First-principles data

Within PBEsol, a FrAsSe3(100) slab (P2_1) (t_film = 4.9 Å) is found to have a theoretical Eg (direct) of 0.723 eV.

Within PET-OMat-S+D3(BJ) (machine-learned potential), Ag2Al2TeSe3 (Fmm2) is found to have a transverse wave speed cT in a polycrystalline solid of 1.736 km/s and a Debye temperature (elastic) of 197.8 K.

a BeZnS2(11-20) slab (Cm) (t_film = 3.6 Å) was studied in WC, where its electron affinity χ equals 2.58 eV.

When undoped MgSiO3 (enstatite, Pbca) is measured, the band gap is 8.8 eV (300 K, normal-incidence specular reflectance). Within r²SCAN+D3(BJ), hafnium incorporated on the magnesium sublattice in MgSiO3 post-perovskite (site fraction 1/12) is found to have a theoretical widest gap in the density of states around EF of 5.217 eV and a theoretical energy gap between occupied and unoccupied states of 0.764 eV.

Within mBEEF, MnRhP (P31m) is found to have an electronic DOS in a window of about ±0.4 eV centered on the Fermi energy of 0.406 states/eV per atom, a degree of spin polarisation around EF of -45.80 % and a maximum local spin moment of 3.539 μB.

Iodine incorporated on the tellurium sublattice (site 1 of 2) in Cd2Zn2SeTe3 (C2) (site fraction 1/12) was studied in r²SCAN+SOC (remark: doubtful: it includes the strain energy of another functional's geometry), where its ΔE_sub equals 1.14 eV.

InSnBr3 (R3c) was studied in r²SCAN, where its theoretical energy band gap equals 1.78 eV.

Within HSE12s, Ti3In3Al2 (P-62m) is found to have an electronic DOS in a window of about ±0.2 eV centered on the Fermi energy of 0.620 states/eV per atom.